Simulation summary

Carbon displaced off-center from the vanadium lattice site in hexagonal Si2V (space group P6222, No. 180) was studied in DFT-PBEsol (remark: not checked against measurements; only metastable, as the same atoms are lower as a pair), where its formation energy above that of the most favorable C site, at the Si-rich extreme where the formation energy of a native defect falls to zero equals 0.70 eV.

Within r2SCAN+rVV10//rev-vdW-DF2, BH3 adsorbed on Ir(111) precovered with 1.9 acac per nm² (1.61 nm² cell, acac: acetylacetonate) (remark: the same calculation in rev-vdW-DF2 missed its lab check on clean surfaces; the clean surface's cell may differ in width) is found to have a shift in adsorption energy vs. the clean surface (positive if weaker) of 0.13 eV.

An O vacancy adjacent to a Nb atom occupying a Hf lattice site in baddeleyite-type HfO2 (charge +2, spin 1/2, on the O site with 3 Hf at a mean 2.08 Å, about C1 symmetry, nucleus: Nb with 6 O at 1.92 to 2.24 Å, part of the defect and with the most spin) was studied in DFT-HSE06 (remark: transition-metal guests' couplings missed their lab check; much of the isotropic part may be the PAW potential's error; the PAW potential put a test molecule's isotropic part far off; the orbital term is left out, and may be large), where its principal component of A(⁹³Nb) with the smallest absolute value equals 46.4 MHz, its principal component of A(⁹³Nb) with the second-largest absolute value equals 138 MHz, its ⁹³Nb HFC principal value (largest in magnitude) equals 268 MHz and its A_iso,core(⁹³Nb) equals -28.8 MHz.

Within DD-PBE0 on HSE06 geometries, a Fe atom occupying a Hf lattice site in HfO4Zr (space group Pc, No. 7) (polar orthorhombic phase, Hf and Zr in alternate (001) planes, charge +1, spin 5/2, about C1 symmetry, nucleus: Zr with 7 O at 2.03 to 2.25 Å, 3.31 Å from the atom with the most spin) (remark: hardly checked against measurements for such a metal; a lower, rearranged state exists; the isotropic part is numerically unsure by about 3 MHz; the isotropic part lacks core polarization) is found to have a ⁹¹Zr Fermi contact term A_iso of -2.16 MHz.

Within DD-PBE0 + transition-state theory with r2SCAN prefactors, interstitial hydrogen in amorphous indium silicon zinc oxide (In:Si:Zn = 3:1:2) (145-atom sample no. 3) (remark: a learned potential made the glass; the activation energy is too high, to judge by measurements on In-Ga-Zn oxides) is found to have a log10 diffusion coefficient (cm²/s) of the defect with charge +1 at T = 100 °C of -17.0, a log10 diffusion coefficient (cm²/s) of the defect with charge +1 at T = 200 °C of -13.9, a log10 diffusion coefficient (cm²/s) of the defect with charge +1 at T = 300 °C of -11.8 and a log10 diffusion coefficient (cm²/s) of the defect with charge +1 at T = 400 °C of -10.3.

Within r2SCAN+rVV10, the band of the twist of SiH2 bonded to Ge and Si (mixed with the rock of SiH3 bonded to Si; one mode per cell) at the reacting site after the step Si2H6(g) → Si2H5* + H* (at two bonded surface atoms (bare Ge and bare Ge)) on Si(110) covered with hydrogen except at the reacting site (1.3 nm² cell) (remark: not checked against measurements; the product may have lower forms) is found to have an infrared intensity I⊥ (per cell, field perpendicular to the surface plane) of 1.2 km/mol.

The band of the up-and-down vibration of H bonded to three Mo (mixed with the in-plane vibration of H bonded to three Mo; one mode per cell) at the reacting site after the step N2H4 → NHNH2* + H* (N2H4 dissociates at a bond to H) on Mo(110) bearing 0.5 ML O at threefold hollow sites in a (2×1) arrangement (1.1 nm² cell) was studied in r2SCAN+rVV10 (remark: the product may have lower forms), where its band composition (share of the assigned motion) equals 55 %.

Within rev-vdW-DF2, the reaction Ti(CH3)2Cp2* + H* → Ti(CH3)Cp2* + CH4* on N/Ti-terminated TiN(100) (remark: this method missed its lab check) is found to have a reaction barrier referenced to the separately adsorbed reactants of 0.88 eV.

Within DFT-r2SCAN, an In atom (bonded to 5 O at 2.10 to 2.23 Å) in amorphous In-Ga-Zn oxide (In:Ga:Zn = 5:1:6) (defect-free, quenched sample 7) (remark: such values missed their lab check, which had only other elements; a learned potential made the glass) is found to have a ¹¹⁵In nuclear quadrupole coupling constant (C_Q) of 169 MHz and an electric-field-gradient (EFG) asymmetry η of 0.79.

Within ωB97M-V/SMD//B3LYP-D4 with 12 explicit outer waters plus a DLPNO-CCSD(T) correction found without them, the loss of H⁺ from the neutral complex [Zr(C2H3O2)2(OH)2(H2O)] to give [Zr(C2H3O2)2(OH)3]⁻ in water (ligand, in any protonation state: acetate) (remark: the same calculation in ωB97M-V/SMD missed its lab check; the method's mean absolute error on like measurements is 1.9 log units) is found to have an acid dissociation exponent at 25 °C of 5.1.

Within r2SCAN+rVV10 on rev-vdW-DF2 geometries, an ordered monolayer of the carboxylic acid C5H10O2 (R-COOH → RCOO* + ½ H2, R = butyl) on unmodified platinum (111) (3.75 molecules per nm², 1 per cell) (remark: not checked against measurements) is found to have a reaction energy per molecule relative to the uncoated surface and gas-phase molecules (negative = favorable) of -0.73 eV and a substrate work function before coating of 5.85 eV.

Within DFT-r2SCAN, vacancy-assisted Ru migration in cubic AlRh (space group Pm-3m, No. 221) (on Rh's site, paired with a vacancy of Rh, rich limits set by the pure elements or spontaneous vacancies, ignoring other compounds) (remark: this method missed its lab check; diffusion in real samples may be far faster) is found to have an activation energy of diffusion with equilibrium vacancies, Rh-rich of 6.03 eV and an activation energy of diffusion with equilibrium vacancies, Al-rich of 4.25 eV.